monoclinic ordered Cd0.75Zn0.25Te (0 1 0) (Cm) (4.5 Å thick layer) was studied in DFT (PBEsol), where its calculated E_g^dir equals 2.377 eV. Na2LaLuO4 (I-4m2) was studied in DFT (PBEsol), where its electron effective mass equals 0.40 m_e.